formula	symmetry	theory	Rb 4p orbital occupancy per atom	rubidium 4p band centre (filled states only, valence band top at zero) [eV]	K 3p orbital occupancy per atom	potassium 3p band centre (filled states only, valence band top at zero) [eV]	Ag 4d orbital occupancy per atom	silver 4d band centre (filled states only, valence band top at zero) [eV]
RbKAgAs	Ama2	r2SCAN+rVV10	6.0	-11.79	6.0	-14.71	9.8	-3.95